Calculated properties

We ran r²SCAN with a full core hole on an O atom (of a hydroxyl; neighbours Ga at 2.00 Å (which has 5 O), In at 2.13 Å (5 O), In at 2.47 Å (5 O); H at 1.000 Å; 1.0 Å from the defect) at interstitial H (charge +1; as a hydroxyl; nearest metals Zn at 2.5 Å, Ga at 2.5 Å, Zn at 2.5 Å, In at 2.7 Å and In at 2.7 Å) in non-crystalline In–Ga–Zn oxide with [In]:[Ga]:[Zn] = 2:1:2 (smeared by 1 eV, energy axis anchored to the peak position measured for ZnO) (remark: such values missed their lab check; a learned potential made the glass; includes a lasting rearrangement of the glass) and found that its rising-edge energy at 0.25 Mb in the O K-edge absorption spectrum is 533.26 eV, its normalized first moment of the O K-edge XAS spectrum over 528–548 eV is 539.82 eV, its photon energy of the 1st of 2 absorption maxima at the oxygen K edge is 535.4 eV and its photon energy of O K-edge absorption peak 2 of 2 is 539.5 eV.
We ran r²SCAN with a full core hole on a random O atom in amorphous In-Ga-Zn oxide (In:Ga:Zn = 1:2:1) (defect-free) (remark: such values missed their lab check; a learned potential made the glass) and found that its mean of 64 site-resolved O K-edge NEXAFS onsets (threshold of 0.25 Mb, spectra broadened by 1 eV and calibrated to the experimental peak of ZnO) is 532.27 eV, its lowest O K-edge XAS onset energy among 64 sites (at a cross section of 0.25 Mb, broadened by 1 eV, aligned to the experimental ZnO peak) is 531.06 eV, its max E_onset of the O K edge (64 sites, σ_abs = 0.25 Mb, broadening 1 eV, aligned to exp. ZnO peak) is 533.23 eV, its 1σ width of the distribution of O K-edge absorption onset energies over 64 sites is 0.46 eV, its mean E_onset at the O K edge (6 sites bonded to 2 Ga + 1 Zn, threshold 0.25 Mb, broadening 1 eV, calibrated to expt. ZnO peak) is 532.64 eV and its O K-edge onset for O bonded to 3 Ga (σ = 0.25 Mb, 1 eV broadening, calibrated to expt. ZnO peak, avg. of 3 sites) is 532.89 eV.
When an O atom (neighbours Ga at 1.83 Å (which has 4 O), Ga at 1.86 Å (4 O), In at 2.07 Å (5 O)) in amorphous indium-gallium oxide (1:5 In:Ga) (quenched, defect-free, sample ID 6, 1 eV broadening applied, energy calibrant: measured ZnO peak) is calculated with r²SCAN with a full core hole (remark: such values missed their lab check; a learned potential made the glass), the rising-edge energy at 0.25 Mb in the O K-edge absorption spectrum is 532.77 eV, the normalized first moment of the O K-edge XAS spectrum over 528–548 eV is 538.71 eV, the photon energy of the 1st of 4 absorption maxima at the oxygen K edge is 534.8 eV, the photon energy of O K-edge absorption peak 2 of 4 is 537.6 eV, the energy position of peak 3 of 4 in the O K-edge absorption spectrum is 540.3 eV and the energy position of peak 4 of 4 in the O K-edge X-ray absorption near-edge structure is 544.2 eV.
When an O atom (neighbours Ga at 1.87 Å (which has 4 O), Ga at 1.95 Å (6 O), In at 2.07 Å (5 O)) in amorphous InGaZnO4 (cooled at 3 K/ps) (defect-free, quenched sample 5, 1 eV broadening, energy scale calibrated to ZnO's measured peak) is calculated with LAK with a full core hole on r²SCAN geometries (remark: such values missed their lab check; a learned potential made the glass), the rising-edge energy at 0.25 Mb in the O K-edge absorption spectrum is 532.15 eV, the normalized first moment of the O K-edge XAS spectrum over 528–548 eV is 538.66 eV, the photon energy of the 1st of 4 absorption maxima at the oxygen K edge is 535.1 eV, the photon energy of O K-edge absorption peak 2 of 4 is 537.2 eV, the energy position of peak 3 of 4 in the O K-edge absorption spectrum is 540.4 eV and the energy position of peak 4 of 4 in the O K-edge X-ray absorption near-edge structure is 547.0 eV.
We ran r²SCAN with a full core hole on an O atom (neighbours Ga at 1.88 Å (which has 5 O), Ga at 2.08 Å (5 O), In at 2.17 Å (5 O), In at 2.34 Å (5 O); 1.56 Å from the defect) at an O vacancy (charge +2; the missing O was bonded to 2 In and 1 Ga; nearest metals Ga at 2.0 Å, In at 2.1 Å, In at 2.5 Å, In at 3.0 Å and In at 3.2 Å) in amorphous In-Ga oxide (In:Ga = 1:2) (1 eV broadening, energy scale calibrated to ZnO's measured peak) (remark: such values missed their lab check; a learned potential made the glass) and found that its rising-edge energy at 0.25 Mb in the O K-edge absorption spectrum is 532.28 eV, its normalized first moment of the O K-edge XAS spectrum over 528–548 eV is 538.45 eV, its photon energy of the 1st of 3 absorption maxima at the oxygen K edge is 535.2 eV, its photon energy of O K-edge absorption peak 2 of 3 is 538.7 eV and its energy position of peak 3 of 3 in the O K-edge absorption spectrum is 544.8 eV.
We ran r²SCAN with a full core hole on an O atom (neighbours Zn at 1.95 Å (which has 4 O), Zn at 1.96 Å (4 O), Zn at 1.96 Å (4 O), Zn at 2.01 Å (4 O)) in amorphous indium-zinc oxide (1:5 In:Zn) (quenched, defect-free, sample ID 4, 1 eV broadening applied, energy calibrant: measured ZnO peak) (remark: such values missed their lab check; a learned potential made the glass) and found that its rising-edge energy at 0.25 Mb in the O K-edge absorption spectrum is 532.21 eV, its normalized first moment of the O K-edge XAS spectrum over 528–548 eV is 538.62 eV, its photon energy of the 1st of 3 absorption maxima at the oxygen K edge is 535.3 eV, its photon energy of O K-edge absorption peak 2 of 3 is 543.0 eV and its energy position of peak 3 of 3 in the O K-edge absorption spectrum is 546.5 eV.
When an O atom (neighbours Zn at 1.88 Å (which has 4 O), Zn at 1.94 Å (4 O), Zn at 1.97 Å (4 O), Zn at 1.99 Å (4 O)) in amorphous In-Zn oxide (In:Zn = 1:3) (defect-free, quenched sample 6, 1 eV broadening, energy scale calibrated to ZnO's measured peak) is calculated with r²SCAN with half a core hole (remark: such values missed their lab check; a learned potential made the glass), the rising-edge energy at 0.25 Mb in the O K-edge absorption spectrum is 532.27 eV, the normalized first moment of the O K-edge XAS spectrum over 528–548 eV is 538.91 eV and the energy of the sole O K-edge XANES peak is 537.9 eV.
We ran LAK with a full core hole on r²SCAN geometries on the O atom (of those within 4 Å) whose 1s level changes most at an O vacancy (charge +2) in amorphous Ga-Zn oxide (Ga:Zn = 1:5) (remark: such values missed their lab check; a learned potential made the glass; some sites include a lasting rearrangement of the glass) and found that its mean of 29 site-resolved O K-edge NEXAFS onsets (threshold of 0.25 Mb, spectra broadened by 1 eV and calibrated to the experimental peak of ZnO) is 531.73 eV, its lowest O K-edge XAS onset energy among 29 sites (at a cross section of 0.25 Mb, broadened by 1 eV, aligned to the experimental ZnO peak) is 530.74 eV, its max E_onset of the O K edge (29 sites, σ_abs = 0.25 Mb, broadening 1 eV, aligned to exp. ZnO peak) is 532.49 eV, its 1σ width of the distribution of O K-edge absorption onset energies over 29 sites is 0.45 eV, its mean E_onset at the O K edge (5 sites bonded to 1 Ga + 2 Zn, threshold 0.25 Mb, broadening 1 eV, calibrated to expt. ZnO peak) is 531.48 eV and its mean E_onset at the O K edge (12 sites bonded to 1 Ga + 3 Zn, threshold 0.25 Mb, broadening 1 eV, calibrated to expt. ZnO peak) is 531.92 eV.
We ran r²SCAN with half a core hole on the O atom (of those within 4 Å) whose 1s level changes most at an O vacancy (charge +2) in amorphous gallium-zinc oxide (2:1 Ga:Zn) (remark: such values missed their lab check; a learned potential made the glass; some sites include a lasting rearrangement of the glass) and found that its mean of 34 site-resolved O K-edge NEXAFS onsets (threshold of 0.25 Mb, spectra broadened by 1 eV and calibrated to the experimental peak of ZnO) is 532.63 eV, its lowest O K-edge XAS onset energy among 34 sites (at a cross section of 0.25 Mb, broadened by 1 eV, aligned to the experimental ZnO peak) is 531.65 eV, its max E_onset of the O K edge (34 sites, σ_abs = 0.25 Mb, broadening 1 eV, aligned to exp. ZnO peak) is 533.32 eV, its 1σ width of the distribution of O K-edge absorption onset energies over 34 sites is 0.37 eV, its mean E_onset at the O K edge (14 sites bonded to 2 Ga + 1 Zn, threshold 0.25 Mb, broadening 1 eV, calibrated to expt. ZnO peak) is 532.61 eV and its mean E_onset at the O K edge (3 sites bonded to 2 Ga + 2 Zn, threshold 0.25 Mb, broadening 1 eV, calibrated to expt. ZnO peak) is 532.95 eV.
We ran r²SCAN with half a core hole on an O atom (neighbours Ga at 1.81 Å (which has 4 O), Zn at 2.00 Å (4 O), In at 2.22 Å (6 O)) in non-crystalline In–Ga–Zn oxide with [In]:[Ga]:[Zn] = 3:1:2 (quenched, defect-free, sample ID 5, 1 eV broadening applied, energy calibrant: measured ZnO peak) (remark: such values missed their lab check; a learned potential made the glass) and found that its rising-edge energy at 0.25 Mb in the O K-edge absorption spectrum is 531.63 eV, its normalized first moment of the O K-edge XAS spectrum over 528–548 eV is 538.93 eV, its photon energy of the 1st of 3 absorption maxima at the oxygen K edge is 535.0 eV, its photon energy of O K-edge absorption peak 2 of 3 is 538.6 eV and its energy position of peak 3 of 3 in the O K-edge absorption spectrum is 546.4 eV.
When the mean spectrum of 8 random O atoms in non-crystalline In–Ga–Zn oxide with [In]:[Ga]:[Zn] = 1:3:6 (quenched, defect-free, sample ID 6, 1 eV broadening applied, energy calibrant: measured ZnO peak) is calculated with LAK with a full core hole on r²SCAN geometries (remark: such values missed their lab check; a learned potential made the glass), the rising-edge energy at 0.25 Mb in the O K-edge absorption spectrum is 532.23 eV, the normalized first moment of the O K-edge XAS spectrum over 528–548 eV is 538.52 eV and the energy of the sole O K-edge XANES peak is 534.6 eV.
We ran r²SCAN with a full core hole on an O atom (neighbours Ga at 1.83 Å (which has 4 O), Ga at 1.83 Å (4 O), Zn at 1.90 Å (4 O)) in non-crystalline In–Ga–Zn oxide with [In]:[Ga]:[Zn] = 1:4:1 (quenched, defect-free, sample ID 1, 1 eV broadening applied, energy calibrant: measured ZnO peak) (remark: such values missed their lab check; a learned potential made the glass) and found that its rising-edge energy at 0.25 Mb in the O K-edge absorption spectrum is 533.22 eV, its normalized first moment of the O K-edge XAS spectrum over 528–548 eV is 538.70 eV, its photon energy of the 1st of 2 absorption maxima at the oxygen K edge is 535.4 eV and its photon energy of O K-edge absorption peak 2 of 2 is 537.7 eV.
We ran r²SCAN with a full core hole on an O atom (neighbours In at 2.04 Å (which has 5 O), Zn at 2.06 Å (5 O), Zn at 2.12 Å (4 O), In at 2.13 Å (5 O)) in amorphous indium-zinc oxide (1:2 In:Zn) (quenched, defect-free, sample ID 2, 1 eV broadening applied, energy calibrant: measured ZnO peak) (remark: such values missed their lab check; a learned potential made the glass) and found that its rising-edge energy at 0.25 Mb in the O K-edge absorption spectrum is 531.77 eV, its normalized first moment of the O K-edge XAS spectrum over 528–548 eV is 538.49 eV, its photon energy of the 1st of 5 absorption maxima at the oxygen K edge is 533.4 eV, its photon energy of O K-edge absorption peak 2 of 5 is 535.2 eV, its energy position of peak 3 of 5 in the O K-edge absorption spectrum is 537.3 eV and its energy position of peak 4 of 5 in the O K-edge X-ray absorption near-edge structure is 542.6 eV.
We ran LAK with a full core hole on r²SCAN geometries on an O atom (neighbours Ga at 1.86 Å (which has 4 O), In at 2.03 Å (4 O), Zn at 2.07 Å (4 O); 2.88 Å from the defect) at an O vacancy (charge +2; the missing O was bonded to 4 In; nearest metals In at 2.2 Å, In at 2.5 Å, In at 2.6 Å, In at 2.7 Å and In at 3.1 Å) in non-crystalline In–Ga–Zn oxide with [In]:[Ga]:[Zn] = 3:1:1 (smeared by 1 eV, energy axis anchored to the peak position measured for ZnO) (remark: such values missed their lab check; a learned potential made the glass) and found that its rising-edge energy at 0.25 Mb in the O K-edge absorption spectrum is 530.61 eV, its normalized first moment of the O K-edge XAS spectrum over 528–548 eV is 538.42 eV, its photon energy of the 1st of 4 absorption maxima at the oxygen K edge is 530.8 eV, its photon energy of O K-edge absorption peak 2 of 4 is 535.4 eV, its energy position of peak 3 of 4 in the O K-edge absorption spectrum is 538.8 eV and its energy position of peak 4 of 4 in the O K-edge X-ray absorption near-edge structure is 541.5 eV.
We ran r²SCAN with half a core hole on an O atom (neighbours Ga at 2.01 Å (which has 5 O), In at 2.14 Å (5 O), In at 2.15 Å (6 O), In at 2.37 Å (6 O)) in amorphous indium-gallium oxide (2:1 In:Ga) (quenched, defect-free, sample ID 4, 1 eV broadening applied, energy calibrant: measured ZnO peak) (remark: such values missed their lab check; a learned potential made the glass) and found that its rising-edge energy at 0.25 Mb in the O K-edge absorption spectrum is 531.74 eV, its normalized first moment of the O K-edge XAS spectrum over 528–548 eV is 538.82 eV, its photon energy of the 1st of 3 absorption maxima at the oxygen K edge is 534.2 eV, its photon energy of O K-edge absorption peak 2 of 3 is 537.2 eV and its energy position of peak 3 of 3 in the O K-edge absorption spectrum is 540.6 eV.
When an O atom (neighbours Ga at 1.81 Å (which has 4 O), Zn at 1.95 Å (4 O), Zn at 1.95 Å (4 O)) in non-crystalline In–Ga–Zn oxide with [In]:[Ga]:[Zn] = 1:1:4 (quenched, defect-free, sample ID 5, 1 eV broadening applied, energy calibrant: measured ZnO peak) is calculated with r²SCAN with half a core hole (remark: such values missed their lab check; a learned potential made the glass), the rising-edge energy at 0.25 Mb in the O K-edge absorption spectrum is 532.19 eV, the normalized first moment of the O K-edge XAS spectrum over 528–548 eV is 538.83 eV, the photon energy of the 1st of 2 absorption maxima at the oxygen K edge is 536.8 eV and the photon energy of O K-edge absorption peak 2 of 2 is 542.2 eV.
When an O atom (neighbours Zn at 1.95 Å (which has 4 O), Zn at 1.96 Å (4 O), Ga at 1.98 Å (5 O), Zn at 2.09 Å (5 O)) in non-crystalline In–Ga–Zn oxide with [In]:[Ga]:[Zn] = 2:1:3 (quenched, defect-free, sample ID 7, 1 eV broadening applied, energy calibrant: measured ZnO peak) is calculated with r²SCAN with a full core hole (remark: such values missed their lab check; a learned potential made the glass), the rising-edge energy at 0.25 Mb in the O K-edge absorption spectrum is 531.83 eV, the normalized first moment of the O K-edge XAS spectrum over 528–548 eV is 538.79 eV, the photon energy of the 1st of 6 absorption maxima at the oxygen K edge is 533.3 eV, the photon energy of O K-edge absorption peak 2 of 6 is 535.1 eV, the energy position of peak 3 of 6 in the O K-edge absorption spectrum is 536.5 eV and the energy position of peak 4 of 6 in the O K-edge X-ray absorption near-edge structure is 538.5 eV.
We ran r²SCAN with half a core hole on the mean spectrum of 8 random O atoms in non-crystalline In–Ga–Zn oxide with [In]:[Ga]:[Zn] = 3:2:1 (quenched, defect-free, sample ID 8, 1 eV broadening applied, energy calibrant: measured ZnO peak) (remark: such values missed their lab check; a learned potential made the glass) and found that its rising-edge energy at 0.25 Mb in the O K-edge absorption spectrum is 532.07 eV, its normalized first moment of the O K-edge XAS spectrum over 528–548 eV is 538.94 eV and its energy of the sole O K-edge XANES peak is 537.5 eV.
We ran LAK with a full core hole on r²SCAN geometries on an O atom (neighbours Ga at 1.86 Å (which has 4 O), Ga at 1.90 Å (5 O), Ga at 1.99 Å (5 O)) in amorphous gallium-zinc oxide (5:1 Ga:Zn) (quenched, defect-free, sample ID 5, 1 eV broadening applied, energy calibrant: measured ZnO peak) (remark: such values missed their lab check; a learned potential made the glass) and found that its rising-edge energy at 0.25 Mb in the O K-edge absorption spectrum is 532.99 eV, its normalized first moment of the O K-edge XAS spectrum over 528–548 eV is 538.72 eV, its photon energy of the 1st of 4 absorption maxima at the oxygen K edge is 534.5 eV, its photon energy of O K-edge absorption peak 2 of 4 is 536.4 eV, its energy position of peak 3 of 4 in the O K-edge absorption spectrum is 540.2 eV and its energy position of peak 4 of 4 in the O K-edge X-ray absorption near-edge structure is 542.9 eV.
When an O atom (neighbours Zn at 1.92 Å (which has 4 O), Zn at 2.03 Å (4 O), In at 2.05 Å (4 O)) in non-crystalline In–Ga–Zn oxide with [In]:[Ga]:[Zn] = 1:3:2 (quenched, defect-free, sample ID 7, 1 eV broadening applied, energy calibrant: measured ZnO peak) is calculated with r²SCAN with half a core hole (remark: such values missed their lab check; a learned potential made the glass), the rising-edge energy at 0.25 Mb in the O K-edge absorption spectrum is 531.22 eV, the normalized first moment of the O K-edge XAS spectrum over 528–548 eV is 538.28 eV, the photon energy of the 1st of 3 absorption maxima at the oxygen K edge is 534.2 eV, the photon energy of O K-edge absorption peak 2 of 3 is 538.0 eV and the energy position of peak 3 of 3 in the O K-edge absorption spectrum is 544.3 eV.
We ran r²SCAN with a full core hole on the mean spectrum of 8 random O atoms in Ga2O3 in the amorphous phase (quenched, defect-free, sample ID 5, 1 eV broadening applied, energy calibrant: measured ZnO peak) (remark: such values missed their lab check; a learned potential made the glass) and found that its rising-edge energy at 0.25 Mb in the O K-edge absorption spectrum is 532.52 eV, its normalized first moment of the O K-edge XAS spectrum over 528–548 eV is 538.99 eV, its photon energy of the 1st of 2 absorption maxima at the oxygen K edge is 534.6 eV and its photon energy of O K-edge absorption peak 2 of 2 is 539.8 eV.
We ran LAK with a full core hole on r²SCAN geometries on an O atom (neighbours In at 2.11 Å (which has 4 O), In at 2.15 Å (6 O), In at 2.18 Å (5 O), In at 2.38 Å (6 O)) in amorphous indium-zinc oxide (5:1 In:Zn) (quenched, defect-free, sample ID 1, 1 eV broadening applied, energy calibrant: measured ZnO peak) (remark: such values missed their lab check; a learned potential made the glass) and found that its rising-edge energy at 0.25 Mb in the O K-edge absorption spectrum is 531.85 eV, its normalized first moment of the O K-edge XAS spectrum over 528–548 eV is 538.33 eV, its photon energy of the 1st of 2 absorption maxima at the oxygen K edge is 534.1 eV and its photon energy of O K-edge absorption peak 2 of 2 is 536.4 eV.
When an O atom (neighbours Zn at 1.96 Å (which has 4 O), Zn at 1.98 Å (4 O), Zn at 2.03 Å (5 O), In at 2.14 Å (5 O)) in amorphous In-Ga-Zn oxide (In:Ga:Zn = 5:1:6) (defect-free, quenched sample 7, 1 eV broadening, energy scale calibrated to ZnO's measured peak) is calculated with LAK with a full core hole on r²SCAN geometries (remark: such values missed their lab check; a learned potential made the glass), the rising-edge energy at 0.25 Mb in the O K-edge absorption spectrum is 532.11 eV, the normalized first moment of the O K-edge XAS spectrum over 528–548 eV is 538.65 eV, the photon energy of the 1st of 2 absorption maxima at the oxygen K edge is 534.1 eV and the photon energy of O K-edge absorption peak 2 of 2 is 546.7 eV.
When an O atom (neighbours Zn at 1.99 Å (which has 4 O), In at 2.03 Å (5 O), In at 2.09 Å (6 O), In at 2.23 Å (6 O)) in amorphous indium-zinc oxide (2:1 In:Zn) (quenched, defect-free, sample ID 6, 1 eV broadening applied, energy calibrant: measured ZnO peak) is calculated with LAK with a full core hole on r²SCAN geometries (remark: such values missed their lab check; a learned potential made the glass), the rising-edge energy at 0.25 Mb in the O K-edge absorption spectrum is 531.98 eV, the normalized first moment of the O K-edge XAS spectrum over 528–548 eV is 538.69 eV, the photon energy of the 1st of 3 absorption maxima at the oxygen K edge is 534.0 eV, the photon energy of O K-edge absorption peak 2 of 3 is 536.5 eV and the energy position of peak 3 of 3 in the O K-edge absorption spectrum is 539.6 eV.
When an O atom (neighbours Ga at 1.86 Å (which has 4 O), Zn at 2.15 Å (5 O), In at 2.19 Å (5 O), In at 2.23 Å (6 O); 3.33 Å from the defect) at an O vacancy (charge 0; the missing O was bonded to 2 In and 2 Ga; nearest metals Ga at 1.7 Å, In at 1.9 Å, Ga at 2.6 Å, In at 2.7 Å and Ga at 3.6 Å) in amorphous In-Ga-Zn oxide (In:Ga:Zn = 2:3:1) (1 eV broadening, energy scale calibrated to ZnO's measured peak) is calculated with r²SCAN with half a core hole (remark: such values missed their lab check; a learned potential made the glass), the rising-edge energy at 0.25 Mb in the O K-edge absorption spectrum is 531.64 eV, the normalized first moment of the O K-edge XAS spectrum over 528–548 eV is 538.73 eV, the photon energy of the 1st of 3 absorption maxima at the oxygen K edge is 535.5 eV, the photon energy of O K-edge absorption peak 2 of 3 is 538.7 eV and the energy position of peak 3 of 3 in the O K-edge absorption spectrum is 545.8 eV.
When an O atom (neighbours Ga at 1.80 Å (which has 4 O), In at 2.09 Å (6 O), In at 2.19 Å (5 O)) in non-crystalline In–Ga–Zn oxide with [In]:[Ga]:[Zn] = 2:1:1 (quenched, defect-free, sample ID 7, 1 eV broadening applied, energy calibrant: measured ZnO peak) is calculated with r²SCAN with a full core hole (remark: such values missed their lab check; a learned potential made the glass), the rising-edge energy at 0.25 Mb in the O K-edge absorption spectrum is 532.07 eV, the normalized first moment of the O K-edge XAS spectrum over 528–548 eV is 538.54 eV, the photon energy of the 1st of 3 absorption maxima at the oxygen K edge is 533.8 eV, the photon energy of O K-edge absorption peak 2 of 3 is 537.0 eV and the energy position of peak 3 of 3 in the O K-edge absorption spectrum is 540.4 eV.
When an O atom (neighbours Ga at 1.86 Å (which has 4 O), Ga at 2.09 Å (6 O), In at 2.19 Å (6 O), In at 2.40 Å (6 O)) in amorphous indium-gallium oxide (3:1 In:Ga) (defect-free melt-quenched model 6, after rearrangement to a lower-energy configuration, 1 eV broadening, energies calibrated against the measured peak of ZnO) is calculated with r²SCAN with a full core hole (remark: such values missed their lab check; a learned potential made the glass), the rising-edge energy at 0.25 Mb in the O K-edge absorption spectrum is 531.89 eV, the normalized first moment of the O K-edge XAS spectrum over 528–548 eV is 538.62 eV, the photon energy of the 1st of 6 absorption maxima at the oxygen K edge is 533.3 eV, the photon energy of O K-edge absorption peak 2 of 6 is 535.1 eV, the energy position of peak 3 of 6 in the O K-edge absorption spectrum is 537.1 eV and the energy position of peak 4 of 6 in the O K-edge X-ray absorption near-edge structure is 539.3 eV.
We ran r²SCAN with a full core hole on an O atom (neighbours Ga at 1.88 Å (which has 5 O), Zn at 1.97 Å (4 O), Zn at 1.98 Å (3 O), Zn at 1.98 Å (3 O); 2.61 Å from the defect) at an O vacancy (charge 0; the missing O was bonded to 1 Ga and 2 Zn; nearest metals Ga at 1.5 Å, Zn at 1.5 Å, Zn at 2.1 Å, Ga at 3.2 Å and Zn at 3.4 Å) in amorphous Ga-Zn oxide (Ga:Zn = 1:2) (1 eV broadening, energy scale calibrated to ZnO's measured peak) (remark: such values missed their lab check; a learned potential made the glass) and found that its rising-edge energy at 0.25 Mb in the O K-edge absorption spectrum is 532.03 eV, its normalized first moment of the O K-edge XAS spectrum over 528–548 eV is 538.81 eV and its energy of the sole O K-edge XANES peak is 537.2 eV.
We ran r²SCAN with half a core hole on an O atom (neighbours Zn at 1.87 Å (which has 4 O), Zn at 1.90 Å (4 O), In at 2.09 Å (5 O)) in non-crystalline In–Ga–Zn oxide with [In]:[Ga]:[Zn] = 1:1:2 (quenched, defect-free, sample ID 8, 1 eV broadening applied, energy calibrant: measured ZnO peak) (remark: such values missed their lab check; a learned potential made the glass) and found that its rising-edge energy at 0.25 Mb in the O K-edge absorption spectrum is 531.62 eV, its normalized first moment of the O K-edge XAS spectrum over 528–548 eV is 538.58 eV, its photon energy of the 1st of 4 absorption maxima at the oxygen K edge is 533.3 eV, its photon energy of O K-edge absorption peak 2 of 4 is 538.5 eV, its energy position of peak 3 of 4 in the O K-edge absorption spectrum is 541.4 eV and its energy position of peak 4 of 4 in the O K-edge X-ray absorption near-edge structure is 545.9 eV.
We ran r²SCAN with half a core hole on an O atom (neighbours Ga at 1.86 Å (which has 4 O), Ga at 1.90 Å (4 O), Ga at 1.90 Å (4 O)) in amorphous Ga-Zn oxide (Ga:Zn = 1:1) (defect-free, quenched sample 3, 1 eV broadening, energy scale calibrated to ZnO's measured peak) (remark: such values missed their lab check; a learned potential made the glass) and found that its rising-edge energy at 0.25 Mb in the O K-edge absorption spectrum is 533.08 eV, its normalized first moment of the O K-edge XAS spectrum over 528–548 eV is 539.18 eV, its photon energy of the 1st of 2 absorption maxima at the oxygen K edge is 535.4 eV and its photon energy of O K-edge absorption peak 2 of 2 is 538.6 eV.
When an O atom (neighbours In at 2.09 Å (which has 5 O), In at 2.22 Å (6 O), In at 2.24 Å (6 O), In at 2.25 Å (6 O)) in non-crystalline In–Ga–Zn oxide with [In]:[Ga]:[Zn] = 10:1:1 (quenched, defect-free, sample ID 5, 1 eV broadening applied, energy calibrant: measured ZnO peak) is calculated with r²SCAN with half a core hole (remark: such values missed their lab check; a learned potential made the glass), the rising-edge energy at 0.25 Mb in the O K-edge absorption spectrum is 531.57 eV, the normalized first moment of the O K-edge XAS spectrum over 528–548 eV is 538.21 eV, the photon energy of the 1st of 2 absorption maxima at the oxygen K edge is 533.7 eV and the photon energy of O K-edge absorption peak 2 of 2 is 538.7 eV.
We ran r²SCAN with half a core hole on an O atom (neighbours In at 2.01 Å (which has 6 O), Ga at 2.02 Å (5 O), In at 2.26 Å (7 O), In at 2.29 Å (6 O)) in amorphous In-Ga oxide (In:Ga = 1:1) (defect-free, quenched sample 8, 1 eV broadening, energy scale calibrated to ZnO's measured peak) (remark: such values missed their lab check; a learned potential made the glass) and found that its rising-edge energy at 0.25 Mb in the O K-edge absorption spectrum is 531.60 eV, its normalized first moment of the O K-edge XAS spectrum over 528–548 eV is 538.85 eV, its photon energy of the 1st of 4 absorption maxima at the oxygen K edge is 533.3 eV, its photon energy of O K-edge absorption peak 2 of 4 is 535.9 eV, its energy position of peak 3 of 4 in the O K-edge absorption spectrum is 539.1 eV and its energy position of peak 4 of 4 in the O K-edge X-ray absorption near-edge structure is 541.4 eV.